First-principles data

NH2NH(ads) → NH2N(ads) + H(ads) on the Ir(211) surface
functional: harmonic transition-state theory on r2SCAN+rVV10//rev-vdW-DF2
remark: the same calculation in rev-vdW-DF2 missed its lab check on barriers
log10 k_fwd (s⁻¹) at 200 °C: 3.3
log10 k_fwd (s⁻¹) at 300 °C: 5.2
log10 k_fwd (s⁻¹) at 400 °C: 6.5
base-10 logarithm of the per-site reverse rate constant in s⁻¹ at 300 °C and unit coverages: -0.7

gas-phase reaction Bi(NMe2) → Bi + NMe2
functional: ωB97M(2)//PBE0-D3(BJ)
remark: not checked against measurements; a ground state's spin is unsure
bond dissociation enthalpy at 298 K: 149.6 kJ mol⁻¹

wz-GaN with a cation-site Sc concentration of 25%, (0001) film at -2% biaxial strain, one quasi-random Ga36Sc12N48 cell
functional: GGA-PBEsol
remark: not checked against measurements
piezoelectrically stiffened longitudinal sound velocity along the c axis: 7.51 km/s

F/NH-terminated a-Si3N4 (4.3 F/nm², 4.3 NH/nm²), etch step (*N)2SiF2 + CH3F(g) → (*N)SiF3 + *N(CH3) (CH3F breaking the Si-N back bond; once the site has reacted with 1 HF), at the Si that starts bonded to F at 1.58, F at 1.58, N at 1.72 and N at 1.74 Å, whose 1.72 Å bond breaks, 1.16 nm² cell
functional: r2SCAN+rVV10
remark: one patch of a glass that a learned potential made; one site of one small amorphous model; the surface is metastable, as it has a lower form
zero-point energy correction to the barrier relative to the adsorbed reactant: -0.05 eV
zero-point energy correction to the TS energy with respect to the isolated reactants: -0.02 eV
zero-point contribution to the adsorption energy of the reactant: 0.03 eV

N_O defect in a-In-Ga-Zn-O with a cation ratio of In:Ga:Zn = 2:1:3, charge 0, with N bonded to In at 2.17 Å, In at 2.19 Å, In at 2.19 Å
functional: r²SCAN
remark: a learned potential made the glass
QTAIM charge of that N atom: -1.15 e

SiO2 glass, one He atom, at one cell's lowest site, centred 3.05 Å from the nearest atom of the undisturbed glass, closest contact He to O 3.05 Å, at rest
functional: r2SCAN+rVV10
remark: a learned potential made the glass
harmonic vibrational frequency of the guest's highest mode with the glass atoms frozen: 80 cm⁻¹
harmonic vibrational frequency of the guest's 2nd highest mode with the glass atoms frozen: 70 cm⁻¹

CH3C adsorbed on Co/Si-terminated CoSi(100)
functional: RPBE//rev-vdW-DF2
remark: the same calculation in rev-vdW-DF2 missed its lab check
formation energy (reference species: CH4(g), H2(g)): 2.60 eV

gaseous Cu(NH2)2, name: diamidocopper
functional: binary-encounter-Bethe (BEB) theory on Hartree-Fock orbitals with an ωB97M-V threshold
remark: not checked against measurements; its ionization threshold is unsure; Hartree-Fock's electronic state may differ from DFT's
σ_ion (total, electron impact, 70 eV): 8.31 Å²
σ_ion (total, electron impact, 100 eV): 8.30 Å²
σ_ion (total, electron impact, 200 eV): 7.05 Å²
σ_ion (total, electron impact, 500 eV): 4.51 Å²
σ_ion (total, electron impact, 1000 eV): 2.86 Å²

amorphous oxide of Ga and Zn in the atomic ratio 1:1, O atom (bonded to 4 Zn; 3.26 Å from the defect) at an O vacancy (charge 0; the missing O was bonded to 2 Ga and 2 Zn; nearest metals Zn at 1.7 Å, Ga at 1.8 Å, Ga at 1.8 Å, Zn at 2.6 Å and Zn at 3.1 Å)
functional: HSE06 on r2SCAN geometries
remark: such values missed their lab check; a learned potential made the glass
oxygen-17 quadrupolar coupling C_Q: 1.60 MHz

gas-phase dissociative ionization e⁻ + BCl3(PMe3) → BCl2(PMe3)⁺ + Cl + 2 e⁻
functional: PBE0-D3(BJ)//ωB97X-D3(BJ)
remark: not checked against measurements
thermochemical threshold at 0 K: 10.00 eV

an isolated pair of neutral S and Te atoms, lowest electronic state found, classical scattering by the repulsive part of the potential, S striking Te at rest, by laboratory energy
functional: scalar-relativistic r2SCAN
remark: not checked against measurements; the basis may hold a barely bound electron too tightly
nuclear stopping cross-section ε_n at an incident energy of 3754 eV: 777 eV Å²

a-In–Ga–Zn–O with cation ratio In:Ga:Zn = 1:3:2, In atom (neighbours O at 2.12, 2.15, 2.16, 2.24, 2.29 and 2.32 Å; nearest metal Ga at 3.02 Å; 2.46 Å from the defect) at interstitial H (charge +1; as a hydroxyl; nearest metals Zn at 2.4 Å, In at 2.5 Å, In at 2.8 Å, Ga at 2.9 Å and Zn at 2.9 Å)
functional: r2SCAN ΔSCF
remark: not checked against measurements; a learned potential made the glass; without the cell's charged background, about 0.2 eV higher per unit of positive charge
In 3d core-level binding energy shift relative to the In average in the defect-free film: 0.25 eV

interstitial H near the interface of amorphous Al2O3 on amorphous InGaZn4O7, 1.5 Å into the amorphous Al2O3 from interface 2, bonded to 1 O at charge +1, bonded to 2 Al at charge -1
functional: HISS
remark: one site in one model; shallow levels aren't counted; its depth differs with its charge
stable charge q between the valence and conduction band edges of a-InGaZn4O7: 1 e

adlayer of Me-amd on Ni/Si-terminated NiSi(010) (axes b < a < c), 1.16 nm² cell, Me-amd: N,N'-dimethylacetamidinate
functional: rev-vdW-DF2
remark: not checked against measurements; at best metastable in rev-vdW-DF2; a forced packing, past saturation
average formation energy ΔE_form per adsorbed species at 4.3 adsorbates/nm², with gaseous CH4, NH3 and H2 as references: 3.68 eV

gas-phase reaction Ru(EtCp)Et(CO)2 → Ru(EtCp)Et(CO) + CO
functional: PBE0-D3(BJ)
remark: this method missed its lab check
bond dissociation enthalpy at 298 K: 159.1 kJ mol⁻¹
reaction entropy change at 298 K, 1 bar: 149 J/(mol K)

perovskite CaHfO3, (111) film at +2% biaxial strain, space group P21/c, pseudocubic axes a ≤ b ≤ c
functional: GGA-PBEsol
remark: the same calculation in r2SCAN+rVV10 missed its lab check; r2SCAN+rVV10 missed a lab check of how strain shifts anatase's soft mode
soft-mode wavenumber along a: 176 cm⁻¹
soft TO mode frequency for E ∥ b: 176 cm⁻¹
wavenumber of the soft transverse optical phonon polarised along c: 81 cm⁻¹
soft-mode fraction of the ionic dielectric constant along a: 0.19
Δε_soft/ε_ion along b: 0.19
relative weight of the soft mode in the phonon part of the permittivity (E ∥ c): 0.36

4H-SiC(0001) surface with one OH bonded to each topmost Si atom, N atom (in C8H25HfN4; bonded to H, 2 C and Hf; donating 2 H bonds to O) of reacted Hf(NMe2)4 (turned into C8H25HfN4 (with H from the slab, on O)), coverage 1.02 per nm²
functional: r2SCAN ΔSCF on r2SCAN+rVV10 geometries
remark: its lab check passed, but had no case like this; an idealized termination; other products may be lower
N 1s core-electron binding energy (CEBE) from the adsorbate-free substrate's vacuum level on a scale anchored to one measured line: 404.96 eV

antifluorite dirhodium phosphide
functional: LAK
remark: not checked against measurements
specific Sharvin conductance, (001) plane: 0.800 ×10¹⁵ S/m²
specific Sharvin conductance, (110) plane: 0.769 ×10¹⁵ S/m²
specific Sharvin conductance, (111) plane: 0.780 ×10¹⁵ S/m²
direction-averaged specific Sharvin conductance: 0.780 ×10¹⁵ S/m²

amorphous Ga-Zn oxide (Ga:Zn = 1:2), O atom (bonded to 2 Ga and 1 Zn; 3.29 Å from the defect) at interstitial H (charge -1; as a hydroxyl; nearest metals Ga at 2.3 Å, Zn at 2.3 Å, Zn at 2.4 Å, Zn at 2.6 Å and Zn at 2.7 Å)
functional: r²SCAN
remark: not checked against measurements; a learned potential made the glass; metals trap two of the electrons, and in HSE06 such forms are almost never as stable as charge +1; includes a lasting rearrangement of the glass; without the cell's charged background, about 0.2 eV higher per unit of positive charge; with the core hole its sign may differ
initial-state contribution to the O 1s binding energy shift from the average over O atoms in the defect-free film: 0.00 eV
O 1s binding energy shift in the initial-state approximation, relative to the same atom without the defect: -0.47 eV

SiCH3(ads) → CH3(ads) + Si(ads) on the Ni(111) surface
functional: rev-vdW-DF2
r(C···Si) of the scissile bond in the transition structure: 2.34 Å
ν‡ (magnitude of the imaginary frequency, fixed slab): 209 cm⁻¹
Q_ads^TS (Bader, net): 0.38 e
zero-point energy correction to the forward activation energy: -0.07 eV

borophosphosilicate glass with three B and two P to 14 Si (modelled as Si28B6P4O75), reaction P-O + H2O → P-OH + H-O of one molecule with one P-O bond, at one 1.58 Å bond picked for a low transition state, with the attacked P bonded to 4 O, and the leaving O to 1 P and 1 Si at an angle of 131° to the bond
functional: PBE0-D3(BJ) on r2SCAN+rVV10 geometries
remark: the glass is a bond-switching model; the highest of 3 saddles; the H passes by way of another atom; a higher saddle may lie on the way
calculated supercell bandgap at the Γ point in the transition state: 7.26 eV

H interstitial in amorphous In-Ga-Zn-O (In:Ga:Zn = 10:1:1), mean over sites, Fermi level at the conduction band minimum, against ½H2
functional: DD-PBE0
remark: a learned potential made the glass; not checked against measurements; some of its traps are shallow in r2SCAN, and may ionise in a larger cell
formation energy of the defect in the -1 charge state: 0.66 eV

Al2O3, recoiling Al atom, corundum structure, bonded to 6 O, 190-atom cell at 0 K, kicked along [1 -0.1 -0.9 0.02], 42° from pointing at a bonded neighbour, on a line that passes 0.5 Å from the Al atom 2.8 Å ahead
functional: r2SCAN molecular dynamics
remark: this method missed its lab check in oxides
displacement threshold energy E_d for creating a stable defect of any kind: 84.8 eV
minimum recoil energy to create a vacancy–interstitial pair of either the recoiling atom or another atom: 84.8 eV

NH3* + Cl* → NH2* + HCl* step on the (111) surface of Cu
functional: rev-vdW-DF2
remark: not checked against measurements
ΔE_rxn (species adsorbed separately): 1.67 eV

a-HfO2 slab with 6.7 surface OH per nm², reaction O-H* + Hf(MeCp)2Me2 → O-Hf(MeCp)2Me* + CH4 (Hf(MeCp)2Me2 = dimethylbis(methylcyclopentadienyl)hafnium) at a full inhibitor layer of (dimethylamino)trimethylsilane (bound by SiMe3(NMe2) + H* → SiC3H9* + C2H7N; 2.5 per nm²), 1.19 nm² cell
functional: optB88-vdW//r2SCAN+rVV10
remark: not checked against measurements; a surface atom is drawn up, over an unknown barrier; one patch of a glass that a learned potential made
energy of the adsorbed products relative to the separated reactants: -1.51 eV
reaction energy to the fully separated products, referenced to the separated reactants: -1.19 eV

cubic molybdenum (Im-3m, No. 229), Mo-vacancy-assisted migration of Mo-site Al, path: the lowest for long-range travel
functional: GGA-PBEsol
remark: a rival form or path lies close; this method missed its lab check
lowest principal value of the elastic dipole difference, saddle point minus orientation-averaged ground state (positive = expansive): -5.0 eV
intermediate principal component of the activation elastic dipole, saddle point minus orientation-averaged ground state (positive if it expands the crystal): 0.4 eV
ΔP_max, largest principal elastic dipole of the transition state after subtracting the orientation-averaged ground-state dipole (positive for dilatation of the crystal): 2.5 eV

monoclinic zirconia (P21/c, No. 14), S on the O site, on the O site with 3 Zr neighbours at a mean 2.09 Å, net spin 0 μB at charge +6 and 1 μB at charge +5, in a metastable form at charge +5
functional: HSE
remark: it has rearranged away from the named sites; one charge is never the lowest (negative U); an unsure charge correction; from an extrapolated curve; such barriers missed their lab check, and real ones can be far lower
E_b,n (classical, CC diagram, q = +6 before capture): 0.08 eV
Marcus electron-capture barrier, q = +6: 0.04 eV

acid hydrolysis of the Al–N bond in the AlN cluster model Al(OH)2(H2O)-NHAl(OH)2(H2O) by aqueous H3O⁺, 3 further explicit waters, etchant at 1 mol/L, hydrolysis
functional: LC-ωPBE-D3(BJ)/SMD//B3LYP-D4
remark: this method missed its lab check; the change with temperature is unreliable; the metal has fewer neighbors than in many solids, so may react far more easily than its film; the metal may hold too few waters; ωB97M-V's barriers on metals are below measured ones; forms with a further bridge, which can be much lower, were left out
lg(k/s⁻¹) per bond from Eyring theory at 80 °C and c(etchant) = 1 mol/L: 3.4
lg(k/s⁻¹) per bond from Eyring theory at 160 °C and c(etchant) = 1 mol/L: 4.5

diamond cubic silicon, pair made of a substitutional Pt impurity and a substitutional Sn impurity, net spin 0 μB at charge +2 and 1 μB at charge +1
functional: HSE06 + one-dimensional multiphonon theory
remark: such values missed their lab check badly, and real capture can be far faster
direct multiphonon hole capture cross-section at 300 K, charge state +1: 1.6e-16 cm²
direct multiphonon hole capture cross-section at 150 K, charge state +1: 5.5e-17 cm²
direct multiphonon hole capture cross-section at 450 K, charge state +1: 2.3e-16 cm²
hole capture coefficient C_p at 300 K by direct multiphonon capture, initial charge state +1: 2.5e-09 cm³/s
activation energy of the hole capture cross section near 300 K for charge state +1: 0.03 eV

gas-phase dissociative electron attachment e⁻ + SbMe2(NHMe) → SbMe2 + NHMe⁻
functional: ωB97M-V//ωB97X-D3(BJ)
remark: not checked against measurements
thermochemical threshold at 0 K: 2.09 eV

amorphous In-Ga oxide (In:Ga = 3:1), In atom (bonded to 5 O; 3.71 Å from the defect) at an O vacancy holding one H (charge +1; as H on metal; the missing O was bonded to 3 In; nearest metals In at 2.0 Å, In at 2.1 Å, In at 2.2 Å, In at 3.7 Å and In at 3.7 Å)
functional: r²SCAN
remark: not checked against measurements; a learned potential made the glass; without the cell's charged background, about 0.2 eV higher per unit of positive charge; with the core hole its sign may differ
initial-state contribution to the In 1s binding energy shift from the average over In atoms in the defect-free film: 0.10 eV
In 1s binding energy shift in the initial-state approximation, relative to the same atom without the defect: 0.06 eV

F-doped amorphous In-Ga-O (one F_O, In:Ga = 1:2), at an O site originally bonded to Ga at 1.90 Å, Ga at 1.90 Å, Ga at 1.97 Å, In at 2.54 Å, Fermi level at the conduction band minimum, against ½F2 and ½O2
functional: HSE
remark: a learned potential made the glass; not checked against measurements; one site in one model; includes a lasting rearrangement of the glass
formation energy of the defect in the -1 charge state: 2.01 eV